- distorted form of the adsorbate-free c-TaN(100) surface, surface Ta atom (bonded to 5 N, and to C of the adsorbate; 0.5 Å below the adsorbate-free surface's top heavy atom; one of 2 alike) beside intact adsorbed C2H4, surface concentration Γ = 0.65 nm⁻²: RPBE ΔSCF on r2SCAN+rVV10 geometries (remark: its lab check passed, but had no case like this; the thin slab distorts; the surface is metastable, as it has a lower form; the slab is probably too thin, so it may be 0.4 eV off) core-level Ta 4f7/2 binding-energy shift (relative to the substrate's own line) -0.42 eV